First-principles data

Task: estimate the PET-OMAD-S (machine-learned potential) result for AuAgHg2 (Pmm2) (-0.75% biaxial strain in the (001) plane).
Answer: E(ε) − E(0) 0.442 meV per atom and mean biaxial stress (tension positive) -0.496 GPa

Task: estimate the r²SCAN+D3(BJ) result for ordered W0.5Mo0.5SSe (P-6m2) (-0.5% uniaxial strain along [1-100]).
Answer: E(ε) − E(0) 0.348 meV per atom and axial stress under uniaxial loading (tensile positive) -1.054 GPa

Task: estimate the CHGNet 0.3.0 (machine-learned potential) result for Y3GeN3O2 (Fmm2) (+1.5% biaxial strain in the (001) plane, other dimensions held).
Answer: E(ε) − E(0) 4.850 meV per atom and mean biaxial stress (tension positive) 3.789 GPa

Task: estimate the SevenNet-0 (machine-learned potential) result for hexagonal TiB2 (+2.25% shear strain between [0001] and [1-100]).
Answer: E(ε) − E(0) 2.047 meV per atom and shearing stress 3.394 GPa